Simulation summary

crystal; space group; theory; heat of formation [eV per atom]
LaNiIn₂; Cmcm, no. 63; DFT-r2SCAN; -0.52